Calculated properties

formula, space group, system, functional, remark, work function [eV]
Sr3In4Ge2, C2/m, "(110) surface plane, 17.2 Å thick", hybrid DFT (HSE06), -, 3.42
NbMo8, I4/mmm, "(110) surface plane, 6.7 Å thick", r²SCAN+D3(BJ), -, 4.75
Zr2Ti2N3, C2/m, "(001) surface plane, 15.3 Å thick", r²SCAN+SOC, -, 3.53
RhNiCu2, R-3m, "(11-20) surface plane, 5.1 Å thick", DFT (r2SCAN), -, 4.40
In3SbTe2 (IST), P-3m1, "(10-10) surface plane, 11.2 Å thick", HISS, doubtful: this k-mesh is coarse for a metal, 4.54
BaSr2Ga2Si2, -, "(010) thin film, film thickness ~12 Å, plane indexed on the ordered lattice, La replacing the outermost Ba atoms", HISS, -, 3.61
Nb2Ir2In, P4/mbm, "(100) surface plane, 3.8 Å thick", rev-vdW-DF2, -, 4.63
TiNb4, C2/m, "(100) surface plane, 20.2 Å thick", hybrid DFT (HSE06), -, 3.54
TiNi4, I4/m, "(110) surface plane, 11.9 Å thick", r²SCAN+rVV10, -, 4.50
Ir3Ni, I4/mmm, "(100) surface, 7.5 Å film", hybrid DFT (HSE06), -, 5.49
TaRh4Al5, P4/mmm, "(110) surface, 4.2 Å film", hybrid DFT (HSE06), doubtful, 4.51
Rh2Pt3, I4/mmm, "(110) surface, 7.7 Å film", r²SCAN+SOC, -, 5.44
V4Ni2P3, -, "(010) thin film, thickness ≈ 10 Å, indexed as {10-10} in the underlying hexagonal cell, Nb substituted for the outermost V", DFT (PBEsol), -, 3.87
Ta5Nb2, I4/mmm, "(101) surface plane, 9.7 Å thick", hybrid DFT (HSE06), -, 3.67
ScAuZnAl, F-43m, "(110) surface plane, 9.1 Å thick", r²SCAN+D3(BJ)-ATM+SOC, -, 4.18
Ru2IrO6, P-3m1, "(10-10) surface plane, 11.9 Å thick", DFT (r2SCAN), -, 5.77
MgScNiCu, F-43m, "(110) surface plane, 6.6 Å thick", DFT (LDA), -, 3.46
ScNbSi, I4/mmm, "(100) surface plane, 7.7 Å thick", hybrid DFT (HSE06), -, 3.55
UNi2P2, I4/mmm, "(100) surface plane, 3.7 Å thick", DFT (PBEsol), -, 4.64
Pd2Ni3, R-3m, "(10-11) surface plane, 9.0 Å thick", DFT (r2SCAN), -, 4.65
Hf2CuGe, -, "(010) thin film, with a thickness of about 8 Å, orientation given in the ordered crystal's own axes", mBEEF, -, 3.74
NbRuP, Pnma, "(001) surface plane, 14.3 Å thick", DFT (PBEsol), -, 4.06
IrIn2, I4/mcm, "(100) surface plane, 12.8 Å thick", GAM, -, 3.93
Co3Ni3Cu, P63/m, "(10-10) surface plane, 11.3 Å thick", DFT (r2SCAN), -, 4.51